## Ti16Fe15Bi (Fm-3m)
r²SCAN results
net magnetic moment: 0.30 μB per atom

## ordered Mg₀.₈Hg₀.₂S (Cmc2₁)
G0W0 from r2SCAN (with r2SCAN's spin-orbit coupling added) results
calculated least direct gap by G0W0 with spin-orbit coupling: 3.95 eV
calculated excess of the least direct gap over the band gap by G0W0 with spin-orbit coupling: 0.01 eV

## InAlN2 (P1), no spin
r²SCAN results
calculated least direct gap: 1.82 eV
measured: Al0.5In0.5N (alloy, wurtzite, P63mc): optical gap 2.56 eV (film, sputtered on sapphire, degenerate n-type 10^20-10^21 cm-3, Burstein-Moss shifted)

## NdCo9Si4 (I4/mcm), (110) surface
r²SCAN results
surface energy: 2.20 J/m²

## AgC₃ON₃ (Pbca)
r²SCAN results
net magnetic moment: 0.00 μB per atom

## LiTl₇S₈O₂₄F₈ (Cm)
HSE results
net magnetic moment: 0.00 μB per atom

## Cu2ZnSnTeSe3 (Cm)
HSE results
complexity factor of the holes in HSE06: 1.1
hole mass in HSE06, in the lightest direction: 0.19 mₑ
hole mass in HSE06, in the heaviest direction: 1.49 mₑ
least vertical distance from the holes' band to the next, near its edge, in HSE06: 0.08 eV
assured complexity factor of the holes in HSE06: 1.1
assured density-of-states mass of the holes in HSE06: 0.42 mₑ

## AuSO₄ (Pbca), Zn_Au defect
the study of a defect in HSE06 (with r2SCAN+rVV10's lattice and size correction) results
defect's donor level by HSE06, below the conduction-band bottom: 1.30 eV
defect's acceptor level by HSE06, above the valence-band top: 2.47 eV
defect's deepest level by HSE06, from the nearer band edge: 1.30 eV

## Tl₂PbBi (P4mm), (001) face
r²SCAN results
surface energy: 0.21 J/m²

## ZrCoZn (Cmcm), (130) face
r²SCAN results
adsorption energy of H by r2SCAN: -1.08 eV

## Pr₄RuHg (F4̄3m)
r2SCAN+rVV10 results
elongation of the equilibrium shape: 1
flatness of the equilibrium shape: 1
mean surface energy of the equilibrium shape: 1.14 J/m²
formation energy of a 5 nm particle: -0.080 eV per atom
sphericity of the equilibrium shape: 0.98
share of the equilibrium shape on {100}: 7.4 %

## Hf₄GaAlC₂ (P6̄m2), (202̄1) face
GGA-PBEsol results
surface energy: 2.19 J/m²

## thortveitite-type Co₂P₂O₇
r²SCAN results
density: 4.10 g/cm³
cohesive energy: 5.26 eV/atom

## CuCdAlTe₃ (Cm)
the study of doping limits (r2SCAN, against HSE06's band edges) results
n-type doping limit below the conduction-band bottom: 0.69 eV
p-type doping limit above the valence-band top: -0.06 eV

## YAlC (Cmcm), neutral V_Al defect
r2SCAN+rVV10 results
change of the net moment by a vacancy: 0.00 μB

## Li₂HfN₂ (P3̄m1), neutral V_N defect
r2SCAN with the RPA's correction results
energy of a vacancy of N with the RPA's correction: 4.77 eV